HSE06 predicts that MgMoIr2 (P4/mmm, #123) has a density of states within about 0.4 eV of the Fermi level of 0.416 states/eV per atom.
WC gives Zr substituting for Ti in TiCu2Al (Fm-3m) (1 in 8) a density of states within about 0.4 eV of the Fermi level of 0.449 states/eV per atom.
r²SCAN predicts that Ca2Mg3In2 (P-1, #2) has a density of states within about 0.4 eV of the Fermi level of 0.505 states/eV per atom.
r²SCAN predicts that V8Ga2C3N3 (P-3m1, #164) has a density of states within about 0.4 eV of the Fermi level of 0.607 states/eV per atom.
GFN1-xTB (tight binding) gives NaTi5Se8 (C2/m) a density of states within about 0.4 eV of the Fermi level of 2.388 states/eV per atom.
BEEF-vdW predicts that a Hf-on-La substitution (HfLa) in LaPdZn (P31m, #157) (1 in every 9 substituted) has a density of states within about 0.4 eV of the Fermi level of 0.708 states/eV per atom.
rev-vdW-DF2 gives ordered Sn0.2Ge0.8 (I4_1/a, #88) a density of states within about 0.4 eV of the Fermi level of 0.047 states/eV per atom.
rev-vdW-DF2 predicts that a neutral Se-on-S antisite (site 3 of 3) in Hf5S3Se5Te2 (P3m1) (45-atom cell) has a density of states within about 0.4 eV of the Fermi level of 0.223 states/eV per atom.
HSE06 gives a neutral Cu-on-Al antisite (CuAl) in Heusler HfCu2Al (32 atoms per supercell) a density of states within about 0.4 eV of the Fermi level of 0.211 states/eV per atom.
HSE06 gives Y2IrGa3 (P63/mmc) a density of states within about 0.4 eV of the Fermi level of 0.221 states/eV per atom.
HSE06 gives a Sr-on-Ru substitution (SrRu) in ruthenium dioxide (Pa-3, #205) (1 in every 8 substituted) a density of states within about 0.4 eV of the Fermi level of 0.329 states/eV per atom.
r²SCAN gives In substituting for Mo in MoP2 (Cmc21) (25% In) a density of states within about 0.4 eV of the Fermi level of 0.284 states/eV per atom.